Calculated properties

Compound; Space group; Case; Method; Remark; E_f [eV]
Ga4AlN4P; No. 44; neutral nitrogen-on-phosphorus antisite defect, 50-site supercell, all Δμ = 0 relative to the elemental phases; hybrid DFT (HSE06); doubtful: it includes the strain energy of another functional's geometry; -1.68
Cd5Hg2Se7; No. 1; neutral mercury vacancy (site 1 of 2), 28-site supercell, all Δμ = 0 relative to the elemental phases; hybrid DFT (HSE06); doubtful: it includes the strain energy of another functional's geometry; 3.41
MgScIrPt; No. 99; neutral magnesium vacancy, 32-site supercell, all Δμ = 0 relative to the elemental phases; DFT (r2SCAN); -; 2.88
TaSn2Pt2Se10; No. 164; neutral tantalum-on-platinum antisite defect, 45-site supercell, all Δμ = 0 relative to the elemental phases; rev-vdW-DF2; doubtful: it includes the strain energy of another functional's geometry; -0.49
V6CrGe; No. 200; neutral chromium vacancy, 32-site supercell, all Δμ = 0 relative to the elemental phases; AM05; doubtful: it includes the strain energy of another functional's geometry; 2.96
In7AlAs8; No. 119; neutral arsenic-on-indium antisite defect (site 3 of 3), 32-site supercell, all Δμ = 0 relative to the elemental phases; hybrid DFT (HSE06); doubtful: it includes the strain energy of another functional's geometry; 2.16
IrPd3Ni4Si8; No. 8; neutral palladium vacancy (next to 2 Ni, 2 Pd and 6 Si), 32-site supercell, all Δμ = 0 relative to the elemental phases; DFT-PBEsol; -; 2.15
YNi3Si2; No. 194; neutral yttrium vacancy, 36-site supercell, all Δμ = 0 relative to the elemental phases; r2SCAN-L; doubtful: it includes the strain energy of another functional's geometry; 4.38
Y5InSe4; No. 87; neutral native yttrium interstitial, 30-site supercell, all Δμ = 0 relative to the elemental phases; hybrid DFT (HSE06); doubtful: it includes the strain energy of another functional's geometry; 4.75
Be2H4BNO3F2; No. 146; neutral native beryllium interstitial, 52-site supercell, all Δμ = 0 relative to the elemental phases; BEEF-vdW; doubtful: it includes the strain energy of another functional's geometry; -0.46
SrY2Ni4Ga2; C2/m; neutral Ni vacancy (9-fold site), 27-atom cell, from the pure elements; DFT (r2SCAN); -; 1.36
Ti6Ta2Mo; No. 147; neutral titanium-on-tantalum antisite defect, 27-site supercell, all Δμ = 0 relative to the elemental phases; PET-OMat-S (machine-learned potential); -; -0.06